Computed values

## W(110) + (2×1)-O(3-fold hollow) at θ = 1/2, reaction MoO2Cl2 → MoO2Cl* + Cl*, 1.13 nm² surface unit cell
optB88-vdW//r²SCAN+rVV10 results
remark: r2SCAN+rVV10 missed its lab check on barriers; a lower path may exist; a structure isn't fully relaxed; other bonds change too
energy of the transition state with respect to the separated reactants: -1.79 eV

## bare ruthenium(0001), reaction [C4H9S]* + CoCp2 → C5H5* + [C4H9S]Co(C5H5) (CoCp2 = bis(cyclopentadienyl)cobalt) at a full inhibitor layer of butanethiol (bound by BuSH → C4H9S* + ½ H2; 5.7 per nm²), 1.57 nm² surface unit cell
r²SCAN+rVV10 results
remark: not checked against measurements; from a constrained structure, not a true saddle
energy of the transition state with respect to the separated reactants: 5.11 eV
reaction barrier from the adsorbed state: 5.63 eV

## O-covered TiN(111) (1 ML O in the sites the next N layer would occupy), 1/3 of the O carrying H, reaction O-[C6H11]* + Hf(NMe2)4 → O-Hf(NMe2)3* + [C6H11]NMe2 (Hf(NMe2)4 = tetrakis(dimethylamido)hafnium) at a full inhibitor layer of 3-hexyne (bound by hexyne + H* → C6H11*; 3.1 per nm²), 1.62 nm² surface unit cell
r²SCAN+rVV10 results
remark: not checked against measurements; from a constrained structure, not a true saddle; other bonds change too
energy of the transition state with respect to the separated reactants: 5.36 eV
reaction barrier from the adsorbed state: 6.06 eV

## amorphous HfO₂ film surface with an areal OH density of 6.7/nm², reaction O-H* + Hf(NMe2)4 → O-Hf(NMe2)3* + HNMe2 (Hf(NMe2)4 = tetrakis(dimethylamido)hafnium) at a full inhibitor layer of FC6H4NH2 (bound by FC6H4NH2 + OH* → C6H5NF* + H2O; 3.3 per nm²), less one molecule per cell,, 1.19 nm² surface unit cell
rev-vdW-DF2//r²SCAN+rVV10 results
remark: not checked against measurements; one patch of a glass that a learned potential made
energy of the transition state with respect to the separated reactants: -0.22 eV
reaction barrier from the adsorbed state: 0.70 eV
change in transition-state energy on inhibition, inhibited minus uninhibited, most favourable site on each surface: 1.45 eV
reaction energy before product desorption, relative to the separated reactants: -1.18 eV
overall reaction energy, separated reactants to separated products: -1.07 eV

## bare copper(100), reaction Hf(NMe2)4 → C8H23HfN4* + H* (by C-H scission; Hf(NMe2)4 = tetrakis(dimethylamido)hafnium) at a full inhibitor layer of butanethiol (bound by BuSH → C4H9S* + ½ H2; 5.9 per nm²), less one molecule per cell,, 1.01 nm² surface unit cell
optB88-vdW//r²SCAN+rVV10 results
remark: not checked against measurements; a higher saddle may lie on the way; the reference layer relaxed to a lower form
energy of the transition state with respect to the separated reactants: 1.74 eV
reaction barrier from the adsorbed state: 2.68 eV

## amorphous SiO2 with 4.1 OH per nm², reaction [C8H18O3P]* + Ru(tmm)(CO)3 → [C8H18O3P]Ru(tmm)(CO)2* + CO (Ru(tmm)(CO)3 = tricarbonyl(trimethylenemethane)ruthenium) at a full inhibitor layer of octylphosphonic acid (bound by OctPO3H2 + OH* → PC8H18O3* + H2O; 4.1 per nm²), less one molecule per cell,, 1.45 nm² cell
optB88-vdW//r²SCAN+rVV10 results
remark: not checked against measurements; an unconfirmed saddle; one patch of a glass that a learned potential made; the reference layer relaxed to a lower form; the slab has a lower form
energy of the transition state with respect to the separated reactants: 1.42 eV
reaction barrier from the adsorbed state: 2.18 eV